Calculated properties

| Formula | Space group | Functional | Average distance d_avg from Br to the 3 nearest atoms [Å] |
|---|---|---|---|
| monoclinic LiYI2Br2 | P2/m | HSE06+D3 | 2.843 |